Calculated properties

When W₂₃Si₄₄Bi₈As₂ (No. 12) is calculated with r²SCAN, the magnetic moment is 0.0 μB per atom.
When TlAg₂InO₄ (No. 164) is calculated with HSE, the magnetic moment is 0.0 μB per atom.
When ZnSc₄Ge₃O₄ (No. 115) is calculated with GGA-PBEsol, the magnetic moment is 0.0 μB per atom.
We ran r²SCAN on LiSr₆Ga₆TaO₁₈ (No. 148) and found that its magnetic moment is 0.0 μB per atom.
When MgCd2GeTe2Se2 (P3m1) is calculated with r2SCAN+rVV10, the magnetic moment is 0.0 μB per atom.
When Cs₂LaReN₄ (No. 4) is calculated with r²SCAN, the magnetic moment is 0.0 μB per atom.
We ran r²SCAN on OsPtP₄ (No. 14) and found that its magnetic moment is 0.0 μB per atom.
When La₅AsS₄ (No. 139) is calculated with r2SCAN+rVV10, the magnetic moment is 0.0 μB per atom.